Computed values

PtTe2, sheet, +0.75% uniaxial strain along a shortest lattice vector | PBE+SOC | hole mass (harmonic mean over directions): 0.377 m_e